First-principles data

Pt2AgAu (P2/m) by HSE06 hybrid DFT => cell volume per atom 16.1 A^3/atom